crystal & system & functional & remark & result \\
\hline
gas-phase reaction W(CO)5(PF3) → W(CO)4(PF3) + CO & - & PBE0-D3(BJ) & this method missed its lab check & BDE at 298 K 203.5 kJ mol⁻¹; entropy change of the reaction at 298 K and 1 bar 143 J/(mol K) \\
the gas-phase reaction GeMe3(NCO) → GeMe3 + NCO & - & PBE0-D3(BJ) & not checked against measurements & BDE at 298 K 434.9 kJ mol⁻¹; entropy change of the reaction at 298 K and 1 bar 153 J/(mol K) \\
gas-phase reaction ScCl2 → ScCl + Cl & - & r2SCAN-D4//PBE0-D3(BJ) & not checked against measurements; a ground state's spin is unsure & BDE at 298 K 502.8 kJ mol⁻¹ \\
gas-phase reaction AlBr3(CO) → AlBr3 + CO & - & ωB97M(2)//PBE0-D3(BJ) & this method missed its lab check & BDE at 298 K 44.5 kJ mol⁻¹ \\
gas-phase reaction ScCl2(NEt2) → ScCl2 + NEt2 & - & ωB97M-V//PBE0-D3(BJ) & not checked against measurements; unsure, as CCSD(T) disagrees & BDE at 298 K 364.6 kJ mol⁻¹; reaction Gibbs energy, ΔrG, at T = 298 K and p = 1 bar 310 kJ mol⁻¹; reaction Gibbs energy, ΔrG, at T = 500 K and p = 1 bar 272 kJ mol⁻¹; reaction Gibbs energy, ΔrG, at T = 700 K and p = 1 bar 233 kJ mol⁻¹ \\
gas-phase reaction SbMe2(NH2) → SbMe2 + NH2 & - & ωB97M(2)//PBE0-D3(BJ) & not checked against measurements & BDE at 298 K 282.4 kJ mol⁻¹ \\
gas-phase reaction MoF6 → MoF5 + F & - & ωB97M(2)//PBE0-D3(BJ) & - & BDE at 298 K 365.6 kJ mol⁻¹ \\
the gas-phase reaction TaCl3(NH2)2 → TaCl3(NH2) + NH2 & - & ωB97M-V//PBE0-D3(BJ) & not checked against measurements & BDE at 298 K 352.5 kJ mol⁻¹; reaction Gibbs energy, ΔrG, at T = 298 K and p = 1 bar 298 kJ mol⁻¹; reaction Gibbs energy, ΔrG, at T = 500 K and p = 1 bar 262 kJ mol⁻¹; reaction Gibbs energy, ΔrG, at T = 700 K and p = 1 bar 227 kJ mol⁻¹ \\
the gas-phase reaction SiI → Si + I & - & ωB97M-V//PBE0-D3(BJ) & - & BDE at 298 K 291.0 kJ mol⁻¹; reaction Gibbs energy, ΔrG, at T = 298 K and p = 1 bar 263 kJ mol⁻¹; reaction Gibbs energy, ΔrG, at T = 500 K and p = 1 bar 243 kJ mol⁻¹; reaction Gibbs energy, ΔrG, at T = 700 K and p = 1 bar 224 kJ mol⁻¹ \\
gas-phase reaction HfCl3(Me-amd) → HfCl3 + Me-amd & Me-amd: N,N'-dimethylacetamidinato & ωB97M(2)//PBE0-D3(BJ) & not checked against measurements & BDE at 298 K 503.3 kJ mol⁻¹ \\
gas-phase reaction MnCp(CO)2(NH3) → MnCp(CO)2 + NH3 & - & ωB97M-V//PBE0-D3(BJ) & this method missed its lab check; unsure, as CCSD(T) disagrees; a ground state's spin is unsure & BDE at 298 K 98.3 kJ mol⁻¹; reaction Gibbs energy, ΔrG, at T = 298 K and p = 1 bar 46 kJ mol⁻¹; reaction Gibbs energy, ΔrG, at T = 500 K and p = 1 bar 11 kJ mol⁻¹; reaction Gibbs energy, ΔrG, at T = 700 K and p = 1 bar -23 kJ mol⁻¹ \\
gas-phase reaction AlFCl2 → AlFCl + Cl & - & r2SCAN-D4//PBE0-D3(BJ) & not checked against measurements & BDE at 298 K 475.8 kJ mol⁻¹ \\
the gas-phase reaction SnCl3(OSiMe3) → SnCl3 + OSiMe3 & - & r2SCAN-D4//PBE0-D3(BJ) & not checked against measurements & BDE at 298 K 352.3 kJ mol⁻¹ \\
gas-phase reaction AlHBr2 → AlHBr + Br & - & ωB97M-V//PBE0-D3(BJ) & not checked against measurements & BDE at 298 K 418.4 kJ mol⁻¹; reaction Gibbs energy, ΔrG, at T = 298 K and p = 1 bar 378 kJ mol⁻¹; reaction Gibbs energy, ΔrG, at T = 500 K and p = 1 bar 351 kJ mol⁻¹; reaction Gibbs energy, ΔrG, at T = 700 K and p = 1 bar 324 kJ mol⁻¹ \\
gas-phase reaction GaEt3(py) → GaEt3 + pyridine & py: pyridine & ωB97M(2)//PBE0-D3(BJ) & this method missed its lab check & BDE at 298 K 84.0 kJ mol⁻¹ \\
gas-phase reaction BiCl2(SH) → BiCl2 + SH & - & r2SCAN-D4//PBE0-D3(BJ) & not checked against measurements & BDE at 298 K 224.6 kJ mol⁻¹ \\
gas-phase reaction Os(CO)5 → Os(CO)4 + CO & - & PBE0-D3(BJ) & this method missed its lab check & BDE at 298 K 194.2 kJ mol⁻¹; entropy change of the reaction at 298 K and 1 bar 158 J/(mol K) \\
gas-phase reaction MoO3 → MoO2 + O & - & r2SCAN-D4//PBE0-D3(BJ) & not checked against measurements & BDE at 298 K 593.5 kJ mol⁻¹ \\
gas-phase reaction MoCl5(NCO) → MoCl5 + NCO & - & CCSD(T)//PBE0-D3(BJ) & not checked against measurements & BDE at 298 K 153.0 kJ mol⁻¹ \\
gas-phase reaction Sn(OtBu)2 → Sn(OtBu) + OtBu & - & CCSD(T)//PBE0-D3(BJ) & not checked against measurements & BDE at 298 K 353.6 kJ mol⁻¹ \\
gas-phase reaction Sc(allyl)3 → Sc(allyl)2 + allyl & - & r2SCAN-D4//PBE0-D3(BJ) & not checked against measurements & BDE at 298 K 272.9 kJ mol⁻¹ \\
gas-phase reaction SnCl3(O2CH) → SnCl3 + O2CH & - & ωB97M-V//PBE0-D3(BJ) & not checked against measurements & BDE at 298 K 355.0 kJ mol⁻¹; reaction Gibbs energy, ΔrG, at T = 298 K and p = 1 bar 301 kJ mol⁻¹; reaction Gibbs energy, ΔrG, at T = 500 K and p = 1 bar 263 kJ mol⁻¹; reaction Gibbs energy, ΔrG, at T = 700 K and p = 1 bar 226 kJ mol⁻¹ \\
gas-phase reaction SiCl3Br → SiCl3 + Br & - & CCSD(T)//PBE0-D3(BJ) & - & BDE at 298 K 381.8 kJ mol⁻¹ \\
gas-phase reaction AuCl(PH3) → AuCl + PH3 & - & PBE0-D3(BJ) & this method missed its lab check & BDE at 298 K 237.0 kJ mol⁻¹; entropy change of the reaction at 298 K and 1 bar 148 J/(mol K) \\